Simulation summary

Q: What does scalar-relativistic r2SCAN give for an isolated system of one neutral titanium atom and one neutral zinc atom (lowest-energy electronic solution found)?
A: The energy gap between the two lowest electronic configurations found at 2.2 Å is 0.29 eV and the energy gap between the two lowest electronic configurations found at 2.4 Å is 0.18 eV.